First-principles data

## HgZn2Te3 (Cc)
r2SCAN+rVV10 results
square root of the a-axis mean-square displacement of Te at 298 K: 0.117 Å
r.m.s. amplitude of vibration of tellurium parallel to the b axis at 298 K: 0.116 Å
root-mean-square displacement of tellurium along the c axis at 298 K: 0.118 Å

## TlErP2Se6 (P21)
r2SCAN+rVV10 results
square root of the a-axis mean-square displacement of Tl at 298 K: 0.165 Å
r.m.s. amplitude of vibration of thallium parallel to the b axis at 298 K: 0.164 Å
root-mean-square displacement of thallium along the c axis at 298 K: 0.157 Å
square root of the a-axis mean-square displacement of Er at 298 K: 0.102 Å
r.m.s. amplitude of vibration of erbium parallel to the b axis at 298 K: 0.099 Å
root-mean-square displacement of erbium along the c axis at 298 K: 0.110 Å

## BaNiNpO6 (C2)
r2SCAN+U results
square root of the a-axis mean-square displacement of Np at 298 K: 0.074 Å
r.m.s. amplitude of vibration of neptunium parallel to the b axis at 298 K: 0.073 Å
root-mean-square displacement of neptunium along the c axis at 298 K: 0.084 Å
square root of the a-axis mean-square displacement of O at 298 K: 0.108 Å
r.m.s. amplitude of vibration of oxygen parallel to the b axis at 298 K: 0.108 Å
root-mean-square displacement of oxygen along the c axis at 298 K: 0.116 Å

## CaMnRuO6 (P312)
r2SCAN+U results
root-mean-square displacement of calcium along the c axis at 298 K: 0.081 Å
298 K rms displacement ⟨u_⊥c²⟩^(1/2) of calcium atoms: 0.096 Å
root-mean-square displacement of manganese along the c axis at 298 K: 0.086 Å
298 K rms displacement ⟨u_⊥c²⟩^(1/2) of manganese atoms: 0.074 Å
root-mean-square displacement of ruthenium along the c axis at 298 K: 0.079 Å
298 K rms displacement ⟨u_⊥c²⟩^(1/2) of ruthenium atoms: 0.072 Å

## SrPdWO6 (P312)
r²SCAN results
root-mean-square displacement of strontium along the c axis at 298 K: 0.079 Å
298 K rms displacement ⟨u_⊥c²⟩^(1/2) of strontium atoms: 0.100 Å
root-mean-square displacement of palladium along the c axis at 298 K: 0.079 Å
298 K rms displacement ⟨u_⊥c²⟩^(1/2) of palladium atoms: 0.064 Å
root-mean-square displacement of tungsten along the c axis at 298 K: 0.085 Å
298 K rms displacement ⟨u_⊥c²⟩^(1/2) of tungsten atoms: 0.067 Å

## Zr(PO4)F (C2/c)
r²SCAN results
square root of the a-axis mean-square displacement of O at 298 K: 0.105 Å
r.m.s. amplitude of vibration of oxygen parallel to the b axis at 298 K: 0.102 Å
root-mean-square displacement of oxygen along the c axis at 298 K: 0.106 Å
square root of the a-axis mean-square displacement of F at 298 K: 0.125 Å
r.m.s. amplitude of vibration of fluorine parallel to the b axis at 298 K: 0.115 Å
root-mean-square displacement of fluorine along the c axis at 298 K: 0.124 Å

## GeAsP (C2)
r2SCAN+rVV10 results
square root of the a-axis mean-square displacement of P at 298 K: 0.118 Å
r.m.s. amplitude of vibration of phosphorus parallel to the b axis at 298 K: 0.097 Å
root-mean-square displacement of phosphorus along the c axis at 298 K: 0.097 Å

## ordered NbTe0.5S1.5 (Pm)
r2SCAN+rVV10 results
square root of the a-axis mean-square displacement of S at 298 K: 0.085 Å
r.m.s. amplitude of vibration of sulfur parallel to the b axis at 298 K: 0.087 Å
root-mean-square displacement of sulfur along the c axis at 298 K: 0.094 Å

## BaAl2Sb2O7 (R32)
r²SCAN results
root-mean-square displacement of oxygen along the c axis at 298 K: 0.125 Å
298 K rms displacement ⟨u_⊥c²⟩^(1/2) of oxygen atoms: 0.118 Å

## Ga2Se2S (Cc)
r²SCAN results
square root of the a-axis mean-square displacement of S at 298 K: 0.122 Å
r.m.s. amplitude of vibration of sulfur parallel to the b axis at 298 K: 0.111 Å
root-mean-square displacement of sulfur along the c axis at 298 K: 0.150 Å

## MgW4O12 (P1)
r2SCAN+U results
square root of the a-axis mean-square displacement of O at 298 K: 0.080 Å
r.m.s. amplitude of vibration of oxygen parallel to the b axis at 298 K: 0.081 Å
root-mean-square displacement of oxygen along the c axis at 298 K: 0.078 Å

## Zn2Sn2As3N (C2)
r²SCAN results
square root of the a-axis mean-square displacement of As at 298 K: 0.092 Å
r.m.s. amplitude of vibration of arsenic parallel to the b axis at 298 K: 0.088 Å
root-mean-square displacement of arsenic along the c axis at 298 K: 0.088 Å
square root of the a-axis mean-square displacement of N at 298 K: 0.084 Å
r.m.s. amplitude of vibration of nitrogen parallel to the b axis at 298 K: 0.087 Å
root-mean-square displacement of nitrogen along the c axis at 298 K: 0.088 Å

## Bi2In3S7 (Cmc21)
r2SCAN+rVV10 results
square root of the a-axis mean-square displacement of S at 298 K: 0.134 Å
r.m.s. amplitude of vibration of sulfur parallel to the b axis at 298 K: 0.127 Å
root-mean-square displacement of sulfur along the c axis at 298 K: 0.141 Å

## AuGeP (C2)
r²SCAN results
square root of the a-axis mean-square displacement of Au at 298 K: 0.083 Å
r.m.s. amplitude of vibration of gold parallel to the b axis at 298 K: 0.069 Å
root-mean-square displacement of gold along the c axis at 298 K: 0.067 Å
square root of the a-axis mean-square displacement of Ge at 298 K: 0.086 Å
r.m.s. amplitude of vibration of germanium parallel to the b axis at 298 K: 0.072 Å
root-mean-square displacement of germanium along the c axis at 298 K: 0.069 Å

## CrTeS (P3m1)
r2SCAN+rVV10 results
root-mean-square displacement of chromium along the c axis at 298 K: 0.103 Å
298 K rms displacement ⟨u_⊥c²⟩^(1/2) of chromium atoms: 0.089 Å
root-mean-square displacement of tellurium along the c axis at 298 K: 0.100 Å
298 K rms displacement ⟨u_⊥c²⟩^(1/2) of tellurium atoms: 0.102 Å
root-mean-square displacement of sulfur along the c axis at 298 K: 0.112 Å
298 K rms displacement ⟨u_⊥c²⟩^(1/2) of sulfur atoms: 0.087 Å

## Al5P3Se3 (Pmm2)
r²SCAN results
square root of the a-axis mean-square displacement of Se at 298 K: 0.108 Å
r.m.s. amplitude of vibration of selenium parallel to the b axis at 298 K: 0.094 Å
root-mean-square displacement of selenium along the c axis at 298 K: 0.096 Å

## RbSc(SeO3)2 (P63mc)
r²SCAN results
root-mean-square displacement of rubidium along the c axis at 298 K: 0.135 Å
298 K rms displacement ⟨u_⊥c²⟩^(1/2) of rubidium atoms: 0.126 Å
root-mean-square displacement of scandium along the c axis at 298 K: 0.125 Å
298 K rms displacement ⟨u_⊥c²⟩^(1/2) of scandium atoms: 0.077 Å
root-mean-square displacement of selenium along the c axis at 298 K: 0.103 Å
298 K rms displacement ⟨u_⊥c²⟩^(1/2) of selenium atoms: 0.087 Å

## InAl4S7 (Pmn21)
r²SCAN results
square root of the a-axis mean-square displacement of In at 298 K: 0.133 Å
r.m.s. amplitude of vibration of indium parallel to the b axis at 298 K: 0.155 Å
root-mean-square displacement of indium along the c axis at 298 K: 0.140 Å
square root of the a-axis mean-square displacement of Al at 298 K: 0.104 Å
r.m.s. amplitude of vibration of aluminum parallel to the b axis at 298 K: 0.105 Å
root-mean-square displacement of aluminum along the c axis at 298 K: 0.102 Å

## ZnIn2Te2Se2 (C2)
r2SCAN+rVV10 results
square root of the a-axis mean-square displacement of Te at 298 K: 0.113 Å
r.m.s. amplitude of vibration of tellurium parallel to the b axis at 298 K: 0.123 Å
root-mean-square displacement of tellurium along the c axis at 298 K: 0.116 Å
square root of the a-axis mean-square displacement of Se at 298 K: 0.112 Å
r.m.s. amplitude of vibration of selenium parallel to the b axis at 298 K: 0.118 Å
root-mean-square displacement of selenium along the c axis at 298 K: 0.119 Å

## BaInIO6 (P312)
r²SCAN results
root-mean-square displacement of oxygen along the c axis at 298 K: 0.110 Å
298 K rms displacement ⟨u_⊥c²⟩^(1/2) of oxygen atoms: 0.101 Å

## lithium tartrate (C4H4Li2O6) (C2221)
r2SCAN+rVV10 results
square root of the a-axis mean-square displacement of C at 298 K: 0.104 Å
r.m.s. amplitude of vibration of carbon parallel to the b axis at 298 K: 0.119 Å
root-mean-square displacement of carbon along the c axis at 298 K: 0.113 Å
square root of the a-axis mean-square displacement of O at 298 K: 0.115 Å
r.m.s. amplitude of vibration of oxygen parallel to the b axis at 298 K: 0.141 Å
root-mean-square displacement of oxygen along the c axis at 298 K: 0.146 Å

## BaCoOsO6 (P312)
r2SCAN+U results
root-mean-square displacement of oxygen along the c axis at 298 K: 0.105 Å
298 K rms displacement ⟨u_⊥c²⟩^(1/2) of oxygen atoms: 0.094 Å

## Ag2CdSiTe2Se2 (Fmm2)
r2SCAN+rVV10 results
square root of the a-axis mean-square displacement of Se at 298 K: 0.125 Å
r.m.s. amplitude of vibration of selenium parallel to the b axis at 298 K: 0.162 Å
root-mean-square displacement of selenium along the c axis at 298 K: 0.138 Å

## CuS3O9 (Cc)
r²SCAN results
square root of the a-axis mean-square displacement of O at 298 K: 0.160 Å
r.m.s. amplitude of vibration of oxygen parallel to the b axis at 298 K: 0.157 Å
root-mean-square displacement of oxygen along the c axis at 298 K: 0.149 Å